Task: estimate the B3LYP result for orthorhombic Y4Sc3InN8 (Imm2).
Answer: theoretical widest gap near the Fermi level 1.808 eV and theoretical gap between filled and empty levels 1.808 eV

Q: What does DFT (r2SCAN) give for As substituting for O (site 2 of 3) in Y4S3O4 (Amm2) (1 in 12)?
A: The substitution energy is 8.6 eV.